Within transition-state theory on optB88-vdW//r²SCAN+rVV10, the reaction O-H* + RuCp2 → O-Ru(C5H5)* + CpH (RuCp2 = bis(cyclopentadienyl)ruthenium) at a full inhibitor layer of acetic acid (bound by AcOH + OH* → C2H3O2* + H2O; 0.7 per nm²) on methylated amorphous SiO2 (a model of SiOCH), with 2.8 Si-CH3 and 1.4 OH per nm² (1.45 nm² cell, gas at 10 Pa) (remark: not checked against measurements; one patch of a glass that a learned potential made; the slab may have a lower form; with estimated vibrations) is found to have a log10 of the net rate per site in s⁻¹, ignoring competing reactions (150 °C) of -21.6, a log10 of the net rate per site in s⁻¹, ignoring competing reactions (250 °C) of -16.6 and a log10 of the net rate per site in s⁻¹, ignoring competing reactions (350 °C) of -13.4.